Calculated properties

Formula & Case & Functional & Remark & O 1s binding energy (referenced to the vacuum level of the adsorbate-free surface, calibrated to one measured line) [eV] & O 1s core-level shift with respect to the substrate line [eV] & O 1s BE shift from the substrate line (initial-state part only) [eV] & Core-hole screening contribution to the O 1s BE shift relative to the substrate signal [eV] \\
\hline
hydroxylated (0001) surface of α-Al$_2$O$_3$ with a bridging OH density of 15.3 nm⁻² & O atom (in Cl2HHfO; bonded to H and Hf; accepting an H bond from O) of the adsorbed product of the step O-HfCl3* + H2O → O-HfCl2(OH)* + HCl (earlier: HfCl4 binds at O-H and loses Cl as HCl), surface coverage 0.73 nm⁻² & r2SCAN ΔSCF on r2SCAN+rVV10 geometries & its lab check passed, but had no case like this; the product may have lower forms & 535.80 & 1.56 & 1.01 & 0.55 \\